Formula	Case	Theory	Remark	Isotropic ¹⁷O hyperfine coupling a [MHz]	Axial ¹⁷O hyperfine coupling b (A∥ = a + 2b) [MHz]	Net spin on the atom (in its Voronoi cell) [electrons]
m-HfO2	sulfur–strontium complex (S(O)–Sr(Hf)), charge -1, spin 1/2, on the O site with 3 Hf at a mean 2.08 Å, about C1 symmetry, nucleus: O with 3 Hf at 2.09 to 2.15 Å, 2.56 Å from the atom with the most spin	DD-PBE0 on HSE06 geometries	this charge is never the stable one	-9.89	-6.28	0.037